{"compound": "pristine β-Si3N4(0001)", "system": "surface Si atom (bonded to 3 N, and to Ru of the adsorbate; 0.2 Å below the adsorbate-free surface's top heavy atom) beside intact adsorbed Ru(EtCp)2, coverage 0.67 × 10¹⁴ cm⁻²", "method": "r²SCAN+rVV10", "remark": "the surface is metastable, as it has a lower form; partly dissociated, with a bond stretched by over 18%", "shortest bond length Si-N [Å]": 1.73, "longest bond length Si-N [Å]": 1.85, "bond length Si-Ru (to the adsorbate) [Å]": 2.36}